Relaxed structures from a DFT study of these cases:
- an O vacancy with added 2 H near the interface of monoclinic HfO2(001) on amorphous SiO2
- an O vacancy near the interface of monoclinic HfO2(001) on amorphous SiO2

They can include metastable forms and reference structures, such as a clean host or a free molecule. Learned potentials proposed many of the starting structures, and made any amorphous part.

A periodic cell (H2Hf50O177Si39, charge +1, net moment 1 μB), relaxed in r2SCAN:
268
Lattice="11.4649 0 0 0.1224 11.5557 0 0 0 26.6217" pbc="T T T"
O 0.524 4.085 0.04
O 10.47 1.842 0.095
O 2.87 8.65 0.074
O 7.936 8.845 0.118
O 3.428 11.325 0.067
O 1.168 6.737 0.198
O 6.139 4.172 0.298
O 2.767 2.301 0.503
O 9.638 5.301 0.531
O 0.577 9.313 0.499
O 7.428 0.257 0.631
O 5.468 7.032 0.727
Hf 5.652 11.402 0.691
Hf 3.559 6.797 0.917
Hf 9.989 9.023 0.968
Hf 0.765 2.239 1.203
Hf 7.748 4.498 1.235
Hf 9.106 0.788 1.393
Hf 4.706 3.205 1.37
Hf 2.395 10.107 1.529
Hf 0.13 5.589 1.569
O 3.604 4.925 1.745
Hf 6.822 7.997 1.679
O 1.171 0.317 1.761
O 8.289 2.69 1.81
O 5.872 9.738 1.915
O 10.625 7.359 2.003
O 5.467 1.468 2.367
O 10.117 10.697 2.399
O 0.902 3.779 2.533
O 7.744 6.169 2.471
O 3.283 8.366 2.556
O 10.799 1.756 2.73
O 8.611 8.67 2.737
O 3.866 10.983 2.726
O 6.285 4.037 2.82
O 1.655 6.28 2.829
O 3.527 2.871 3.211
O 10.319 5.12 3.232
O 8.124 0.556 3.296
O 1.24 9.747 3.263
O 5.862 7.571 3.485
Hf 0.198 0.007 3.635
Hf 7.125 2.295 3.671
Hf 2.611 4.628 3.683
Hf 9.496 6.97 3.7
Hf 4.823 9.353 3.75
Hf 3.961 1.058 3.999
Hf 10.854 3.354 4.137
Hf 1.77 7.948 4.114
Hf 8.658 10.302 4.103
Hf 6.307 5.697 4.161
O 1.918 0.814 4.385
O 8.843 3.041 4.5
O 4.318 5.386 4.487
O 6.652 9.994 4.488
O 11.219 7.571 4.566
O 5.863 1.299 5.046
O 10.548 10.54 5.046
O 1.293 3.641 5.093
O 8.216 5.921 5.131
O 3.641 8.22 5.149
O 11.132 1.464 5.332
O 4.282 10.805 5.282
O 6.586 3.781 5.383
O 2.051 6.075 5.419
O 8.931 8.381 5.404
O 3.586 2.077 5.884
O 1.378 8.975 5.925
O 10.486 4.38 5.962
O 8.275 11.245 5.962
O 5.96 6.646 6.052
Hf 1.588 1.732 6.262
Hf 8.475 4.037 6.323
Hf 10.869 8.628 6.332
Hf 6.22 10.971 6.254
Hf 3.917 6.362 6.362
Hf 9.895 0.401 6.693
Hf 5.3 2.756 6.701
Hf 3.164 9.655 6.711
Hf 0.767 5.059 6.766
Hf 7.734 7.292 6.776
O 2.17 11.456 7.047
O 8.954 2.221 7.122
O 4.375 4.553 7.152
O 11.301 6.855 7.238
H 6.808 9.137 7.189
O 6.192 1.077 7.675
O 1.643 3.36 7.707
O 10.878 10.274 7.65
O 8.575 5.653 7.771
O 4.009 7.94 7.783
O 0.1 1.286 7.94
O 4.846 10.496 7.94
O 7.018 3.644 7.991
O 2.425 5.926 8.046
O 9.335 8.191 8.057
O 8.821 0.078 8.539
O 4.246 2.439 8.529
O 2.02 9.297 8.502
O 11.14 4.707 8.627
O 6.67 7.062 8.648
Hf 7.899 1.874 8.872
Hf 1.098 11.107 8.853
Hf 3.313 4.219 8.962
Hf 5.622 8.782 8.966
Hf 10.244 6.51 9.059
Hf 4.701 0.615 9.263
Hf 9.382 9.837 9.346
Hf 0.17 2.885 9.35
Hf 7.088 5.211 9.421
Hf 2.483 7.562 9.437
O 2.717 0.238 9.672
O 7.382 9.49 9.766
O 9.634 2.441 9.855
O 5.098 4.896 9.866
O 0.514 7.125 9.929
O 11.251 10.117 10.202
O 6.598 0.811 10.268
O 2.023 3.175 10.301
O 8.95 5.4 10.434
O 4.434 7.744 10.395
O 0.465 0.984 10.531
O 7.333 3.291 10.518
O 5.115 10.243 10.511
O 2.836 5.605 10.642
O 9.661 7.905 10.791
O 4.333 1.633 11.057
O 2.108 8.858 11.117
O 8.96 10.929 11.151
O 11.255 3.865 11.254
Hf 2.32 1.207 11.515
O 6.715 6.135 11.515
Hf 7.023 10.572 11.517
Hf 9.234 3.587 11.57
Hf 4.704 5.913 11.641
Hf 0.129 8.257 11.73
Hf 6.13 2.232 11.794
Hf 10.76 11.529 11.821
Hf 3.837 9.476 11.909
Hf 1.566 4.58 12.025
Hf 8.514 6.882 12.309
O 3.086 11.177 12.387
O 5.01 3.855 12.512
O 7.483 8.757 12.455
O 1.477 6.88 12.576
O 10.999 9.836 12.716
O 9.645 1.662 12.78
O 2.546 2.881 12.834
O 7.214 0.697 12.857
O 7.631 3.096 13.04
O 4.021 7.716 13.007
O 0.712 0.644 13.113
O 9.358 4.972 13.061
O 5.527 10.481 13.085
O 10.519 7.06 13.197
O 3.293 5.393 13.278
H 7.111 8.74 13.348
O 4.786 1.578 13.603
Si 8.258 1.722 13.645
Si 3.993 3.078 13.556
Si 2.726 6.886 13.602
O 0.486 4.751 13.654
Si 10.615 5.566 13.95
Si 5.056 0.03 14.238
O 1.616 9.812 14.246
O 8.053 6.986 14.29
Si 0.864 11.29 14.447
O 10.823 11.05 15.05
O 3.851 3.481 15.066
O 2.308 7.405 15.078
O 3.973 10.966 15.076
O 8.213 1.687 15.264
O 6.171 0.241 15.372
O 10.393 5.348 15.534
Si 1.609 8.801 15.535
O 8.967 9.135 15.475
O 1.585 0.43 15.662
Si 8.247 7.68 15.728
O 11.519 8.65 15.927
Si 10.351 9.793 15.978
Si 6.897 1.392 16.232
Si 2.936 11.122 16.296
O 5.997 2.744 16.396
O 6.786 7.876 16.37
Si 4.603 3.589 16.483
O 4.777 5.173 16.725
O 2.429 9.615 16.685
O 9.062 6.925 16.93
Si 10.268 5.857 17.07
O 3.461 0.345 17.538
O 3.552 2.995 17.542
O 0.181 6.562 17.534
O 10.192 10.324 17.475
O 4.594 7.719 17.619
O 7.201 0.796 17.698
Si 6.105 8.323 17.757
O 6.34 9.91 17.841
Si 4.221 6.157 17.897
O 2.643 6.002 18.102
O 10.007 4.715 18.225
Si 3.096 1.697 18.374
O 1.516 1.69 18.671
Si 7.031 11.089 18.711
Si 1.222 6.376 18.755
O 6.681 7.691 19.149
Si 10.06 10.591 19.053
O 5.013 5.656 19.212
O 10.751 0.377 19.412
O 8.467 10.703 19.372
O 1.347 7.732 19.604
O 3.98 1.728 19.705
Si 10.721 4.393 19.685
O 0.667 5.192 19.703
Si 0.394 1.47 19.827
O 10.754 9.383 19.884
O 5.935 11.373 19.859
O 11.031 2.841 19.955
Si 6.166 6.431 20.03
O 7.41 5.46 20.314
O 1.82 10.141 20.443
Si 0.733 8.927 20.476
Si 4.824 0.78 20.696
O 9.816 4.865 20.943
O 1.185 1.015 21.188
O 5.856 1.701 21.516
O 5.47 6.818 21.453
Si 8.342 5.017 21.56
Si 2.193 11.249 21.583
O 3.801 11.549 21.568
O 5.23 4.189 21.96
O 0.542 8.488 22.029
O 7.758 3.596 22.146
Si 6.257 3 22.367
Si 5.034 5.695 22.538
O 8.299 6.192 22.701
O 1.694 10.619 23.017
O 3.539 5.816 23.079
Si 0.73 9.335 23.395
O 5.992 5.825 23.838
O 6.059 2.487 23.902
O 10.757 9.804 23.949
Si 7.383 6.598 23.995
O 10.11 0.697 24.32
O 1.699 4.679 24.348
O 7.101 8.16 24.267
O 11.215 2.989 24.403
Si 3.212 5.175 24.54
O 8.257 10.413 24.504
O 3.523 1.439 24.574
O 1.322 8.401 24.578
O 10.698 5.505 24.752
Si 9.789 10.763 24.796
Si 4.803 2.435 24.895
O 4.132 3.894 24.939
Si 0.321 4.36 25.05
Si 11.069 1.615 25.192
O 8.127 6.016 25.321
Si 7.258 9.409 25.303
O 1.109 1.082 25.661
O 3.443 6.234 25.683
O 5.923 10.185 25.739
Si 9.673 6.212 25.776
Si 2.745 1.1 25.958
O 10.128 7.723 26.005
Si 1.369 8.218 26.176
O 5.204 1.831 26.37
O 9.958 10.77 26.419

A periodic cell (H2Hf50O177Si39, charge -1, net moment 1 μB), relaxed in r2SCAN:
268
Lattice="11.4649 0 0 0.1224 11.5557 0 0 0 26.6217" pbc="T T T"
O 0.517 4.087 0.042
O 10.476 1.842 0.092
O 2.865 8.653 0.072
O 7.932 8.849 0.116
O 3.428 11.326 0.051
O 1.155 6.736 0.189
O 6.149 4.179 0.288
O 2.76 2.304 0.492
O 9.64 5.307 0.527
O 0.572 9.317 0.498
O 7.424 0.252 0.64
O 5.459 7.032 0.735
Hf 5.64 11.408 0.728
Hf 3.551 6.805 0.95
Hf 9.986 9.028 0.979
Hf 0.765 2.241 1.214
Hf 7.752 4.501 1.239
Hf 9.102 0.794 1.401
Hf 4.72 3.216 1.381
Hf 2.4 10.113 1.534
Hf 0.133 5.592 1.583
O 1.173 0.321 1.746
O 3.61 4.924 1.732
Hf 6.822 7.992 1.689
O 8.299 2.696 1.796
O 5.87 9.728 1.897
O 10.626 7.362 1.992
O 5.477 1.47 2.357
O 10.122 10.697 2.387
O 0.911 3.781 2.532
O 7.749 6.169 2.466
O 3.289 8.372 2.547
O 10.803 1.759 2.726
O 8.617 8.67 2.726
O 3.888 10.997 2.692
O 6.29 4.035 2.811
O 1.676 6.286 2.81
O 3.545 2.885 3.207
O 10.33 5.126 3.229
O 8.145 0.574 3.293
O 1.254 9.759 3.259
O 5.878 7.579 3.491
Hf 0.207 0.019 3.646
Hf 7.137 2.306 3.686
Hf 2.616 4.635 3.698
Hf 9.498 6.977 3.712
Hf 4.833 9.359 3.762
Hf 3.97 1.065 4.002
Hf 1.773 7.953 4.125
Hf 8.671 10.306 4.106
Hf 10.864 3.357 4.153
Hf 6.319 5.698 4.177
O 1.925 0.835 4.359
O 6.663 10.037 4.432
O 8.855 3.05 4.489
O 4.328 5.394 4.47
O 11.222 7.574 4.555
O 5.875 1.311 5.03
O 10.564 10.55 5.032
O 1.309 3.648 5.086
O 8.231 5.929 5.119
O 3.64 8.222 5.13
O 4.275 10.829 5.249
O 11.145 1.473 5.324
O 6.603 3.788 5.376
O 2.061 6.079 5.405
O 8.936 8.392 5.386
O 3.598 2.071 5.88
O 1.381 8.964 5.92
O 8.283 11.238 5.945
O 10.499 4.379 5.957
O 5.97 6.643 6.043
Hf 6.222 10.972 6.232
Hf 1.599 1.734 6.275
Hf 8.485 4.032 6.342
Hf 10.87 8.627 6.348
Hf 3.924 6.368 6.373
Hf 9.899 0.402 6.705
Hf 5.31 2.761 6.72
Hf 3.179 9.658 6.705
Hf 0.781 5.059 6.787
Hf 7.743 7.299 6.79
O 2.16 11.449 7.006
O 8.961 2.218 7.11
O 4.389 4.559 7.134
O 11.32 6.859 7.233
H 6.813 9.138 7.164
O 6.198 1.066 7.65
O 10.892 10.273 7.631
O 1.66 3.349 7.693
O 8.584 5.655 7.744
O 4.033 7.953 7.743
O 0.102 1.285 7.931
O 4.866 10.488 7.878
O 7.036 3.639 7.987
O 2.446 5.916 8.031
O 9.34 8.193 8.034
O 8.826 0.071 8.513
O 4.286 2.466 8.53
O 2.049 9.315 8.489
O 11.158 4.697 8.612
O 6.685 7.072 8.634
Hf 7.9 1.864 8.905
Hf 1.107 11.112 8.855
Hf 3.335 4.221 8.98
Hf 5.627 8.803 9.007
Hf 10.246 6.512 9.081
Hf 4.731 0.595 9.263
Hf 0.167 2.878 9.364
Hf 7.114 5.22 9.429
Hf 2.486 7.572 9.438
Hf 9.372 9.839 9.377
O 2.704 0.319 9.6
O 5.122 4.927 9.841
O 7.382 9.467 9.776
O 9.634 2.425 9.858
O 0.548 7.063 9.922
O 6.611 0.839 10.245
O 11.276 10.106 10.176
O 2.019 3.184 10.284
O 4.403 7.706 10.318
O 8.982 5.343 10.36
O 5.031 10.336 10.391
O 0.465 0.976 10.54
O 7.323 3.306 10.528
O 2.863 5.58 10.657
O 9.734 7.872 10.733
O 4.329 1.633 11.044
O 2.153 8.775 11.121
O 8.975 10.939 11.118
O 11.249 3.854 11.247
Hf 2.345 1.166 11.517
O 6.755 6.194 11.51
Hf 9.209 3.616 11.576
Hf 4.749 5.92 11.636
Hf 0.168 8.223 11.712
Hf 7.055 10.305 11.71
Hf 6.138 2.155 11.786
H 5.871 8.745 11.786
Hf 10.758 11.508 11.813
Hf 3.999 9.408 11.888
Hf 1.552 4.559 12.009
O 3.064 11.097 12.286
O 5.049 3.892 12.458
Hf 8.472 7.059 12.451
O 1.471 6.803 12.583
O 8.003 8.91 12.654
O 11.07 9.815 12.689
O 9.656 1.626 12.793
O 2.558 2.877 12.818
O 7.214 0.633 12.888
O 7.629 3.046 13.034
O 4.015 7.602 12.987
O 9.375 4.93 13.081
O 5.438 10.556 13.137
O 0.715 0.636 13.151
O 10.523 7.054 13.233
O 3.285 5.3 13.315
Si 3.996 3.195 13.517
O 4.808 1.669 13.578
Si 8.261 1.672 13.632
Si 2.722 6.809 13.601
O 0.489 4.716 13.668
Si 10.616 5.54 13.949
Si 5.004 0.136 14.242
O 1.618 9.809 14.271
O 8.063 6.841 14.418
Si 0.808 11.255 14.455
O 10.749 10.973 15.006
O 3.897 3.493 15.067
O 2.315 7.377 15.071
O 3.853 11.202 15.062
O 8.209 1.666 15.264
O 6.093 0.291 15.419
Si 1.642 8.785 15.534
O 10.419 5.34 15.556
O 8.973 9.046 15.603
O 1.415 0.363 15.774
Si 8.227 7.606 15.806
O 0.099 8.643 15.987
Si 10.357 9.748 16
Si 6.899 1.412 16.232
Si 2.862 11.148 16.315
O 6.036 2.785 16.449
O 6.768 7.826 16.448
Si 4.624 3.599 16.485
O 2.51 9.586 16.665
O 4.775 5.184 16.761
O 9.022 6.834 17.025
Si 10.263 5.807 17.09
O 3.563 2.987 17.534
O 10.245 10.354 17.484
O 3.369 0.332 17.599
O 0.158 6.539 17.581
O 7.218 0.803 17.7
O 4.568 7.729 17.679
Si 6.083 8.33 17.799
Si 4.209 6.16 17.927
O 6.332 9.918 17.859
O 2.632 5.985 18.135
O 10.035 4.648 18.248
Si 3.081 1.719 18.39
O 1.506 1.783 18.723
Si 7.045 11.101 18.704
Si 1.212 6.362 18.782
Si 10.079 10.605 19.053
O 4.998 5.665 19.25
O 6.648 7.728 19.213
O 10.765 0.389 19.442
O 8.483 10.707 19.366
O 1.346 7.723 19.624
O 3.981 1.744 19.716
Si 10.723 4.383 19.724
O 0.67 5.182 19.75
Si 0.397 1.488 19.87
O 10.764 9.396 19.897
O 5.959 11.397 19.865
O 11.015 2.84 20.062
Si 6.146 6.449 20.064
O 7.393 5.477 20.335
Si 0.738 8.929 20.484
O 1.835 10.135 20.451
Si 4.835 0.793 20.694
O 9.804 4.895 20.96
O 1.204 1.007 21.214
O 5.856 1.719 21.524
O 5.456 6.832 21.491
Si 8.331 5.039 21.576
Si 2.214 11.24 21.592
O 3.821 11.544 21.564
O 5.22 4.2 21.979
O 0.546 8.49 22.037
O 7.751 3.615 22.161
Si 6.251 3.014 22.383
Si 5.023 5.702 22.569
O 8.284 6.215 22.714
O 1.72 10.607 23.024
O 3.528 5.829 23.099
Si 0.736 9.337 23.403
O 6.058 2.497 23.913
O 5.988 5.826 23.861
O 10.762 9.823 23.934
Si 7.371 6.615 24.015
O 10.101 0.705 24.318
O 7.077 8.174 24.276
O 11.213 2.991 24.403
O 1.69 4.685 24.354
O 8.258 10.409 24.495
O 3.524 1.449 24.571
Si 3.2 5.186 24.563
O 1.317 8.4 24.582
O 10.687 5.505 24.748
Si 9.788 10.767 24.796
Si 4.8 2.444 24.909
O 4.128 3.904 24.935
Si 0.311 4.363 25.058
Si 11.07 1.615 25.194
O 8.126 6.031 25.329
Si 7.249 9.426 25.316
O 1.109 1.07 25.633
O 3.434 6.244 25.699
O 5.92 10.212 25.738
Si 9.675 6.224 25.781
Si 2.741 1.102 25.955
O 10.126 7.736 25.991
Si 1.364 8.22 26.185
O 5.202 1.841 26.375
O 9.959 10.771 26.411

A periodic cell (H2Hf50O177Si39, charge -3, net moment 1 μB), relaxed in r2SCAN:
268
Lattice="11.4649 0 0 0.1224 11.5557 0 0 0 26.6217" pbc="T T T"
O 0.517 4.069 0.035
O 3.448 11.307 0.049
O 10.5 1.81 0.083
O 2.86 8.633 0.066
O 7.934 8.829 0.104
O 1.143 6.716 0.167
O 6.163 4.17 0.265
O 2.751 2.287 0.459
O 9.644 5.291 0.503
O 0.57 9.304 0.493
O 7.437 0.242 0.607
O 5.432 7.05 0.724
Hf 5.653 11.402 0.751
Hf 3.533 6.788 0.977
Hf 9.984 9.015 0.989
Hf 0.773 2.222 1.223
Hf 7.762 4.481 1.229
Hf 9.103 0.778 1.406
Hf 4.742 3.196 1.386
Hf 2.412 10.092 1.545
Hf 0.131 5.576 1.586
O 1.191 0.308 1.734
O 3.622 4.891 1.712
Hf 6.819 7.971 1.691
O 8.321 2.679 1.773
O 5.914 9.739 1.917
O 10.627 7.347 1.972
O 5.483 1.435 2.325
O 7.746 6.158 2.42
O 10.126 10.68 2.363
O 0.914 3.763 2.523
O 3.299 8.358 2.538
O 10.808 1.736 2.719
O 8.617 8.658 2.72
O 3.898 10.97 2.701
O 6.292 4.001 2.786
O 1.702 6.267 2.773
O 3.553 2.848 3.194
O 10.332 5.112 3.203
O 1.252 9.737 3.239
O 8.134 0.55 3.275
O 5.877 7.561 3.472
Hf 0.213 0.003 3.649
Hf 7.145 2.296 3.7
Hf 2.626 4.607 3.694
Hf 9.496 6.971 3.723
Hf 4.858 9.353 3.781
Hf 3.99 1.036 4.033
Hf 1.775 7.931 4.131
Hf 8.656 10.295 4.134
Hf 10.863 3.35 4.158
Hf 6.322 5.676 4.17
O 1.934 0.795 4.357
O 4.324 5.37 4.439
O 8.863 3.039 4.48
O 11.229 7.54 4.544
O 6.676 9.965 4.508
O 5.856 1.361 4.988
O 10.561 10.56 5.006
O 1.319 3.635 5.071
O 8.235 5.923 5.054
O 3.648 8.216 5.121
O 11.153 1.478 5.313
O 4.344 10.759 5.281
O 6.616 3.798 5.358
O 2.067 6.071 5.382
O 8.969 8.403 5.376
O 3.583 2.041 5.877
O 10.51 4.395 5.93
O 1.361 8.955 5.884
O 8.295 11.271 5.947
O 5.958 6.588 6.005
Hf 1.594 1.718 6.28
Hf 8.482 4.084 6.34
Hf 3.931 6.361 6.373
Hf 10.865 8.619 6.363
Hf 6.297 10.82 6.422
Hf 9.903 0.428 6.708
Hf 5.315 2.738 6.692
Hf 3.148 9.641 6.715
Hf 0.794 5.056 6.784
Hf 7.665 7.399 6.798
O 2.073 11.418 6.97
O 8.981 2.261 7.108
O 4.373 4.536 7.101
O 11.352 6.855 7.225
O 6.218 1.105 7.631
O 10.881 10.292 7.588
O 1.663 3.336 7.678
O 8.604 5.679 7.733
O 3.981 7.936 7.742
O 0.095 1.297 7.934
O 4.595 10.588 7.869
O 7.033 3.665 7.956
O 2.449 5.892 8.026
O 9.397 8.187 8.072
H 6.872 10.405 8.2
O 8.861 0.121 8.537
O 4.294 2.459 8.513
O 1.982 9.294 8.475
O 11.165 4.691 8.589
O 6.657 7.07 8.587
Hf 5.783 8.937 8.83
Hf 1.087 11.098 8.849
Hf 7.89 1.902 8.892
Hf 3.359 4.211 8.965
Hf 10.268 6.518 9.079
Hf 4.758 0.573 9.25
Hf 0.164 2.879 9.349
Hf 7.147 5.256 9.368
Hf 2.54 7.576 9.422
Hf 9.281 9.858 9.376
O 2.69 0.323 9.592
O 5.142 4.969 9.788
O 9.635 2.436 9.868
O 0.578 7.054 9.927
O 7.461 9.218 10.039
O 11.212 10.111 10.143
O 6.627 0.897 10.236
O 2.011 3.195 10.262
O 9.005 5.33 10.319
O 4.429 7.739 10.327
O 5.138 10.358 10.414
O 0.46 0.983 10.542
O 7.319 3.348 10.507
O 2.886 5.577 10.652
O 9.778 7.811 10.82
O 4.322 1.656 11.021
O 2.162 8.781 11.106
O 8.948 10.953 11.145
O 11.246 3.874 11.23
Hf 2.359 1.174 11.494
Hf 9.195 3.647 11.543
Hf 4.806 6.02 11.542
O 6.809 6.236 11.487
Hf 0.2 8.212 11.709
Hf 6.118 2.194 11.767
Hf 4.024 9.409 11.849
Hf 7.059 10.266 11.793
Hf 10.747 11.517 11.786
H 5.855 8.73 11.946
Hf 1.54 4.569 11.963
O 3.055 11.093 12.249
O 5.071 3.968 12.408
Hf 8.497 7.098 12.462
O 1.497 6.774 12.579
O 11.122 9.834 12.666
O 9.654 1.622 12.802
O 2.558 2.914 12.785
O 8.034 8.934 12.814
O 7.185 0.661 12.902
O 7.644 3.076 13.014
O 9.393 4.982 13.044
O 4.008 7.587 12.992
O 0.693 0.629 13.169
O 5.395 10.601 13.17
O 10.56 7.092 13.323
O 3.29 5.244 13.357
O 4.822 1.777 13.542
Si 3.967 3.378 13.478
Si 8.251 1.692 13.611
Si 2.742 6.769 13.602
O 0.496 4.712 13.659
Si 10.632 5.546 13.943
Si 4.962 0.249 14.199
O 1.623 9.773 14.253
O 8.059 6.783 14.447
Si 0.755 11.192 14.422
O 10.696 10.881 14.978
O 3.755 11.432 15.005
O 3.904 3.502 15.069
O 2.333 7.342 15.078
O 8.181 1.689 15.253
O 6.022 0.338 15.426
Si 1.7 8.772 15.526
O 10.419 5.283 15.554
O 9.018 8.935 15.718
O 1.292 0.27 15.81
Si 8.219 7.519 15.838
Si 10.387 9.696 16.035
O 0.182 8.655 16.073
Si 6.876 1.434 16.215
Si 2.827 11.184 16.273
O 6.035 2.814 16.491
Si 4.614 3.61 16.482
O 6.76 7.788 16.474
O 2.634 9.586 16.595
O 4.765 5.195 16.776
Si 10.238 5.72 17.087
O 8.956 6.692 17.065
O 3.546 3.005 17.536
O 10.273 10.367 17.497
O 3.308 0.346 17.589
O 0.105 6.496 17.593
O 7.216 0.803 17.679
O 4.549 7.736 17.696
Si 6.071 8.325 17.804
O 6.334 9.911 17.848
Si 4.185 6.168 17.93
O 2.605 5.991 18.125
O 10.055 4.551 18.25
Si 3.056 1.733 18.379
O 1.486 1.821 18.742
Si 7.044 11.105 18.678
Si 1.18 6.349 18.773
Si 10.079 10.614 19.057
O 6.62 7.738 19.233
O 4.956 5.678 19.268
O 8.478 10.716 19.355
O 10.758 0.399 19.466
O 1.309 7.72 19.601
O 3.963 1.736 19.704
Si 10.722 4.359 19.74
O 0.663 5.171 19.761
O 5.957 11.401 19.841
Si 0.398 1.488 19.897
O 10.749 9.409 19.92
O 11.02 2.832 20.145
Si 6.117 6.452 20.072
O 7.364 5.473 20.322
O 1.836 10.119 20.441
Si 0.728 8.922 20.482
Si 4.831 0.791 20.672
O 9.782 4.906 20.943
O 1.221 0.987 21.221
O 5.848 1.725 21.498
O 5.444 6.831 21.505
O 3.832 11.522 21.546
Si 8.309 5.043 21.562
Si 2.226 11.215 21.588
O 5.206 4.199 21.974
O 0.557 8.469 22.03
O 7.737 3.616 22.145
Si 6.237 3.012 22.375
Si 5.012 5.697 22.581
O 8.265 6.224 22.69
O 1.739 10.576 23.013
O 3.519 5.833 23.107
Si 0.739 9.318 23.401
O 6.053 2.479 23.895
O 5.991 5.809 23.86
O 10.761 9.817 23.897
Si 7.367 6.615 24.011
O 10.1 0.689 24.305
O 1.684 4.668 24.341
O 7.06 8.169 24.267
O 11.225 2.962 24.399
O 8.26 10.384 24.475
O 3.532 1.422 24.559
Si 3.189 5.173 24.571
O 1.315 8.386 24.578
O 10.686 5.48 24.728
Si 9.787 10.748 24.784
Si 4.798 2.427 24.903
O 4.126 3.886 24.892
Si 0.309 4.34 25.057
Si 11.086 1.58 25.188
O 8.138 6.024 25.303
Si 7.246 9.418 25.319
O 1.121 1.007 25.584
O 3.427 6.218 25.71
O 5.92 10.204 25.733
Si 9.687 6.217 25.768
Si 2.744 1.071 25.946
O 10.131 7.73 25.964
Si 1.358 8.205 26.188
O 5.21 1.836 26.361
O 9.967 10.743 26.388
